MS-B86bl predicts that a neutral S$_\text{i}$ center in monoclinic SSc$_{6}$Se$_{5}$ (C2/m) (supercell size: 36 atoms, reference: pure elements) (remark: doubtful: it includes the strain energy of another functional's geometry) has a formation enthalpy of 2.15 eV. MACE-MPA-0 (machine-learned potential) gives a Fe$_\text{W}$ center (site 1 of 2) in orthorhombic NbSe$_{8}$W$_{3}$ (Imm2) (1-in-6 replacement) (remark: doubtful: it includes the strain energy of another functional's geometry) a substitution energy of 1.33 eV. r²SCAN+D3(BJ) predicts that an isolated sheet of monoclinic BiSbSe$_{2}$Te (P2$_{1}$/m) (1 layer thick) has an energy of cleavage of 0.32 J m-2. PET-OMat-S (machine-learned potential) gives a neutral Hf-on-Rh antisite (8-fold site) in Hf3Rh4In (R-3m) (32-atom cell, from the pure elements) a formation enthalpy of 2.47 eV. WC gives the (100) surface of Ag5Sn (Cmmm) (8.4 Å film) a surface energy of 1.08 J m-2. MACE-MPA-0 (machine-learned potential) predicts that monoclinic CoInNiSb (P2$_{1}$) (remark: without LO-TO splitting) has a highest-frequency Γ mode without LO–TO splitting of 195 cm^-1. PET-MAD-S 1.6 (machine-learned potential) predicts that Ir3PtAl4 (P4/mmm) (remark: without LO-TO splitting) has a highest-frequency Γ mode without LO–TO splitting of 421 cm^-1. r²SCAN+rVV10 gives a neutral V$_\text{Cu}$ center in trigonal Ca$_{2}$Cu$_{2}$Mg (P$\bar{3}$m1) (calculated in a cell of 30 atoms) a N(E) within ~0.4 eV of E$_{F}$ of 0.619 states/eV per atom.